When Mn₄Co₃Ni (space group P4/mmm, No. 123) is calculated with DFT-LDA, the density of states within about 0.2 eV of the Fermi level is 0.812 states/eV per atom, the spin polarisation near the Fermi level is 66.65 % and the largest spin moment on one atom is 3.405 μB. When the (100) surface plane of Ag₄In₅ (space group C2/m, No. 12) (film 10.0 angstroms in thickness) is calculated with HISS (remark: doubtful: it includes the strain energy of another functional's geometry), the surface energy is 0.46 J/m2. We ran r2SCAN meta-GGA on Rh₃Cu₄ (space group I4/mmm, No. 139) and found that its density of states within about 0.4 eV of the Fermi level is 0.956 states/eV per atom. We ran GGA-PBEsol on the (010) surface plane of VWMo₂Si₈ (space group Cmm2, No. 35) (film 7.8 angstroms in thickness) and found that its work function is 4.40 eV.